First-principles data

Task: estimate the r2SCAN+D3(BJ)-ATM result for K2CdSnS4 [I-42m] (P = 1.5 GPa).
Answer: mean electronic relative permittivity 4.668, long-wavelength refractive index (mean over directions) 2.160 and birefringence (extraordinary less ordinary index) 0.274

Q: What does HLE16 give for Ca3Mg3N4 [C2]?
A: The mean electronic relative permittivity is 5.549 and the long-wavelength refractive index (mean over directions) is 2.356.

Q: What does GGA-PBEsol give for ordered Mg0.25Cd0.25Zn0.5Te0.25Se0.75 [Cm] (remark: doubtful)?
A: The mean electronic relative permittivity is 7.120 and the long-wavelength refractive index (mean over directions) is 2.668.

Q: What does LDA give for YScV2O8 [I-4]?
A: The mean electronic relative permittivity is 5.671, the long-wavelength refractive index (mean over directions) is 2.381 and the birefringence (extraordinary less ordinary index) is -0.131.

Task: estimate the GGA-PBEsol result for Na3Ba2CaP2As [Amm2] (using the Na3Ba2CaP2Sb cell parameters) (remark: doubtful).
Answer: mean electronic relative permittivity 8.988 and long-wavelength refractive index (mean over directions) 2.998

Q: What does GGA-PBEsol give for ordered AlAs0.4Sb0.6 [I-4m2] (remark: doubtful)?
A: The mean electronic relative permittivity is 11.21, the mean lattice thermal conductivity at 300 K is 23.32 W/(m K), the lattice thermal conductivity across the c axis at 300 K is 27.06 W/(m K), the mean lattice thermal conductivity at 300 K with a single isotope of each element is 23.59 W/(m K) and the long-wavelength refractive index (mean over directions) is 3.348.

Task: estimate the GGA-PBEsol result for ordered Cs0.25K0.25Rb0.5MgAs [I4mm] (remark: doubtful).
Answer: mean electronic relative permittivity 7.091 and long-wavelength refractive index (mean over directions) 2.663

Q: What does r2SCAN+D3(BJ) give for Cu2ZnSiS4 [Pc]?
A: The mean electronic relative permittivity is 6.738 and the long-wavelength refractive index (mean over directions) is 2.596.

Task: estimate the GGA-PBEsol result for Ba4AsCl5 [Immm].
Answer: mean electronic relative permittivity 3.957 and long-wavelength refractive index (mean over directions) 1.989

Task: estimate the r²SCAN result for K4InIBr4 [I4/m].
Answer: mean electronic relative permittivity 3.148, long-wavelength refractive index (mean over directions) 1.774 and birefringence (extraordinary less ordinary index) 0.208

Q: What does AM05 give for NaICl [P1]?
A: The mean electronic relative permittivity is 3.720 and the long-wavelength refractive index (mean over directions) is 1.929.

Task: estimate the GGA-PBEsol result for K2Cd2SPo2 [C2/m] (remark: doubtful).
Answer: mean electronic relative permittivity 7.335 and long-wavelength refractive index (mean over directions) 2.708

Task: estimate the GGA-PBEsol result for ordered Mg0.5Zn0.5S0.75Te0.25 [Amm2] (uniaxial [010] strain of -2.4%) (remark: doubtful).
Answer: mean electronic relative permittivity 5.739 and long-wavelength refractive index (mean over directions) 2.396

Q: What does GGA-PBEsol give for Ag2ZnBr4 [I-4] (on the lattice of Ag2ZnCl4)?
A: The mean electronic relative permittivity is 4.775, the long-wavelength refractive index (mean over directions) is 2.185 and the birefringence (extraordinary less ordinary index) is -0.033.

Task: estimate the r²SCAN result for Rb2ScInIBr5 [P1].
Answer: mean electronic relative permittivity 3.657 and long-wavelength refractive index (mean over directions) 1.912

Q: What does r2SCAN+D3(BJ)-ATM give for SrMoS4 [I4_1/a] (remark: doubtful)?
A: The mean electronic relative permittivity is 6.371 and the long-wavelength refractive index (mean over directions) is 2.524.